Calculated properties

Crystal; Space group; System; Theory; Remark; Result
CN2Zn; R-3m, No. 166; -; r²SCAN+rVV10; doubtful: it includes the strain energy of another functional's geometry; energy of formation -0.18 eV per atom
AsCuSe4; C2/m, No. 12; -; r²SCAN+D3(BJ); -; "density 6.422 g/cm³; mean distance to the nearest neighbour 2.536 Å; lattice constant a 11.60 Å; lattice constant b 3.750 Å; lattice constant c 6.439 Å; β of the conventional cell 123.0 °"
PdPt6; C2/m, No. 12; -; EAM (force field); -; lowest optical phonon at the zone centre (negative if imaginary) 64.95 cm⁻¹
WNb2S2Se2Te2; P3m1; -; r2SCAN; -; density of states within about 0.4 eV of the Fermi level 0.580 states/eV per atom
HfKLaO6Ti; F-43m, No. 216; -; r2SCAN; -; volume 12.8 Å³ per atom
PRhS; Pmn21, No. 31; -; r2SCAN; -; theoretical band gap 0.66 eV
Ga6As3P2Sb; Cm; +3% uniaxial strain along [001]; GFN1-xTB (tight binding); -; "energy relative to the unstrained cell 6.067 meV/atom; uniaxial stress, positive in tension 2.419 GPa"
Nb2Re7; P-3m1, No. 164; on the lattice of V2Re7; sX-LDA; -; density of states within about 0.2 eV of the Fermi level 0.702 states/eV per atom
Pb4Se4SnTe; R3m, No. 160; -; GFN1-xTB (tight binding); without LO-TO splitting; top optical phonon 203 cm⁻¹
MnCo2Pd9; P4/mmm; on the lattice of MnCo2Ni9; PET-OMat-S (machine-learned potential); -; "elastic constant C44 310.1 GPa; Poisson's ratio (Hill average) 0.366; longitudinal speed of sound in a polycrystal 8.192 km/s; transverse speed of sound in a polycrystal 3.768 km/s; elastic Debye temperature 568.7 K"
BaBiNaO6Ti; F-43m, No. 216; -; PBEsol; -; volume 13.2 Å³ per atom
Ti6O; P-31c; +3.6% biaxial strain in the (10-10) plane, other dimensions held; PBEsol; -; "density of states within about 0.4 eV of the Fermi level 0.938 states/eV per atom; energy relative to the unstrained cell 33.89 meV/atom; mean in-plane stress, positive in tension 9.793 GPa"
Hg3PbS2Se2; Cmm2, No. 35; -; r2SCAN; -; volume 28.8 Å³ per atom
Ga2Mn3Ni3; Pmmm, No. 47; on the lattice of Ni3Zn3Ga2; PBEsol; -; "density of states within about 0.2 eV of the Fermi level 0.772 states/eV per atom; spin polarisation near the Fermi level -14.27 %; shear modulus (Hill average) 59.96 GPa; Young's modulus (Hill average) 156.8 GPa; largest spin moment on one atom 3.168 μB; Poisson's ratio (Hill average) 0.307"
As2AuCdLa; P3m1, No. 156; -; r2SCAN; -; volume 24.7 Å³ per atom
Hf3NbCN2; Imm2; -0.5% uniaxial strain along [001]; r2SCAN; -; volume 13.1 Å³ per atom